DFT results

With r2SCAN, we obtain for orthorhombic V3Ru (space group Cmcm, #63) a density of states within about 0.4 eV of the Fermi energy of 0.668 states/eV per atom.
Calculations on cubic VRu3 (space group Pm-3m, #221) with LDA yield a density of states within about 0.4 eV of the Fermi energy of 1.151 states/eV per atom.
Calculations on CaIrPtSiGe (space group Pmm2) (1 + 1 superlattice) with PBEsol yield a density of states within about 0.4 eV of the Fermi energy of 0.366 states/eV per atom and an ω_max(Γ) of the simulation cell of 402.2 cm^-1.
With PBEsol, we obtain for hexagonal NbIr3 (space group P63/mmc, #194) a density of states within about 0.4 eV of the Fermi energy of 0.417 states/eV per atom.
Calculations on TaNbCo (space group P4/nbm) (2 + 2 superlattice) with PBEsol yield a density of states within about 0.4 eV of the Fermi energy of 0.959 states/eV per atom, a G_VRH of 77.73 GPa, a VRH-averaged elastic modulus E of 209.3 GPa, a Hill-averaged Poisson ratio of 0.346, an aggregate compressional wave velocity VP of 5.203 km/s and a transverse sound velocity vt of the polycrystalline aggregate of 2.522 km/s.
Calculations on rhombohedral Nb3Ta2Mo2 (space group R-3m, #166) with LDA yield a density of states within about 0.4 eV of the Fermi energy of 0.982 states/eV per atom.
With r2SCAN, we obtain for trigonal Y2Pt4PbGe (space group P-3m1, #164) (1 + 1 superlattice) a density of states within about 0.4 eV of the Fermi energy of 0.424 states/eV per atom.
With SOGGA11, we obtain for tetragonal Zr2Sc2Co3Ga (space group P4mm, #99) (2 + 2 superlattice) a density of states within about 0.4 eV of the Fermi energy of 0.735 states/eV per atom, a spin polarization P close to the Fermi level of 8.16 % and a max. atomic spin moment ms of 0.926 Bohr magnetons.
With PBEsol+SOC, we obtain for half-Heusler TmPtSb a density of states within about 0.4 eV of the Fermi energy of 2.375 states/eV per atom, a max. atomic spin moment ms of 1.346 Bohr magnetons and a maximum absolute local orbital moment of 2.552 Bohr magnetons.
With AM05, we obtain for tetragonal NbRu2Zn (space group P4/mmm, #123) a density of states within about 0.4 eV of the Fermi energy of 0.615 states/eV per atom.
With r2SCAN, we obtain for rhombohedral Sc4CoZnAlGa (space group R3m, #160) (1 + 1 superlattice) a density of states within about 0.4 eV of the Fermi energy of 0.442 states/eV per atom, a spin polarization P close to the Fermi level of 7.40 % and a max. atomic spin moment ms of 1.581 Bohr magnetons.
Calculations on monoclinic ordered ScFeSi0.75Ge0.25 (space group Pm, #6) with r2SCAN+rVV10 (remark: doubtful: a missing or small moment may come from starting with too little spin, or none) yield a density of states within about 0.4 eV of the Fermi energy of 0.972 states/eV per atom.
With SCAN, we obtain for hexagonal ordered Zr1.5Ti1.5Sn (space group P-6m2, #187) (1 + 1 superlattice) a density of states within about 0.4 eV of the Fermi energy of 1.054 states/eV per atom.
With HSE06, we obtain for tetragonal ZrRu2SiGe (space group P4/mmm, #123) (1 + 1 superlattice) (remark: doubtful: the k-mesh, or the interpolation on it, may be too coarse) a density of states within about 0.4 eV of the Fermi energy of 0.293 states/eV per atom.
With LDA, we obtain for CrFeIr6 (space group P4/mmm) (1 + 1 superlattice) a density of states within about 0.4 eV of the Fermi energy of 1.018 states/eV per atom, a spin polarization P close to the Fermi level of -2.08 % and a max. atomic spin moment ms of 1.911 Bohr magnetons.
With PBEsol, we obtain for orthorhombic CuNiO2 (space group Pmmm, #47) (1 + 1 superlattice) a density of states within about 0.4 eV of the Fermi energy of 0.524 states/eV per atom, a G_VRH of 37.28 GPa, a VRH-averaged elastic modulus E of 104.7 GPa, a Hill-averaged Poisson ratio of 0.404, an aggregate compressional wave velocity VP of 6.061 km/s and a transverse sound velocity vt of the polycrystalline aggregate of 2.432 km/s.
With rSCAN, we obtain for orthorhombic CoRhIn4 (space group Pmmm, #47) (1 + 1 superlattice) a density of states within about 0.4 eV of the Fermi energy of 0.560 states/eV per atom.
Calculations on MnCu2Ag2ZnAl2 (space group P4/mmm) (2 + 2 superlattice) with PBEsol yield a density of states within about 0.4 eV of the Fermi energy of 0.376 states/eV per atom, a spin polarization P close to the Fermi level of -23.46 % and a max. atomic spin moment ms of 3.371 Bohr magnetons.
Calculations on cubic MoCo4Pt (space group F-43m, #216) with PBEsol yield a density of states within about 0.4 eV of the Fermi energy of 1.461 states/eV per atom, a spin polarization P close to the Fermi level of -44.66 % and a max. atomic spin moment ms of 0.814 Bohr magnetons.
With revTPSS, we obtain for orthorhombic RuC2 (space group Pmmn, #59) a density of states within about 0.4 eV of the Fermi energy of 0.555 states/eV per atom.
With r2SCAN+D3(BJ)-ATM, we obtain for Pd4Ag2AlGa (space group Pmmm) (1 + 1 superlattice) a density of states within about 0.4 eV of the Fermi energy of 0.278 states/eV per atom.
With LDA, we obtain for WC-type WN a density of states within about 0.4 eV of the Fermi energy of 0.488 states/eV per atom.
Calculations on A15 V3Pd (space group Pm-3n) with HSE12 yield a density of states within about 0.4 eV of the Fermi energy of 0.755 states/eV per atom.
With r2SCAN, we obtain for LaYIr2As2 (space group Imm2) (1 + 1 superlattice) a density of states within about 0.4 eV of the Fermi energy of 0.528 states/eV per atom.
With r2SCAN-L, we obtain for bct Sn (space group I4/mmm) a density of states within about 0.4 eV of the Fermi energy of 0.566 states/eV per atom.
With TASK, we obtain for tetragonal IrCd2Sn2 (space group P4/nbm, #125) (2 + 2 superlattice) a density of states within about 0.4 eV of the Fermi energy of 0.441 states/eV per atom.
With EV93, we obtain for hexagonal Ba4Pt2AuZn (space group P-6m2, #187) a density of states within about 0.4 eV of the Fermi energy of 0.751 states/eV per atom.
With r2SCAN, we obtain for Au2In2Sb (space group P-3m1) a density of states within about 0.4 eV of the Fermi energy of 0.377 states/eV per atom.
Calculations on Sc2GaS (space group P63/mmc) with PBEsol+SOC yield a density of states within about 0.4 eV of the Fermi energy of 0.545 states/eV per atom.
With HSE06, we obtain for cubic PtGe2 (space group Fm-3m, #225) a density of states within about 0.4 eV of the Fermi energy of 0.331 states/eV per atom.
With PBEsol, we obtain for tetragonal Nb2CoIrNi8 (space group P-4m2, #115) (1 + 1 superlattice) a density of states within about 0.4 eV of the Fermi energy of 1.091 states/eV per atom, a spin polarization P close to the Fermi level of -27.25 % and a max. atomic spin moment ms of 1.444 Bohr magnetons.
Calculations on trigonal Ru3AsP (space group P3m1, #156) (1 + 1 superlattice) with MS-PBEl yield a density of states within about 0.4 eV of the Fermi energy of 0.616 states/eV per atom.